Computed values

With harmonic transition-state theory on optB88-vdW//rev-vdW-DF2, we obtain for the reaction Ru(C$_2$H$_5$)* + O* → Ru(C$_2$H$_4$)* + OH* on the Ru(0001) surface (remark: the same calculation in rev-vdW-DF2 missed its lab check on barriers) a log₁₀(k$_1$/s⁻¹), forward step, per site with θ = 1 for each adsorbed reactant, T = 200 °C of 2.3, a log₁₀(k$_1$/s⁻¹), forward step, per site with θ = 1 for each adsorbed reactant, T = 300 °C of 4.1, a log₁₀(k$_1$/s⁻¹), forward step, per site with θ = 1 for each adsorbed reactant, T = 400 °C of 5.3 and a log10 of the site-normalized backward rate constant in s⁻¹ at unit coverages, 300 °C of 8.8.
Calculations on the reaction SiHCl2* → SiCl2* + H* on Mo(110) with harmonic transition-state theory on RPBE//rev-vdW-DF2 (remark: further bonds break past the saddle) yield a decadic logarithm of the forward rate coefficient in s⁻¹ at 200 °C of 12.7, a decadic logarithm of the forward rate coefficient in s⁻¹ at 300 °C of 12.8, a decadic logarithm of the forward rate coefficient in s⁻¹ at 400 °C of 13.0 and a log10 of the site-normalized backward rate constant in s⁻¹ at unit coverages, 300 °C of 12.5.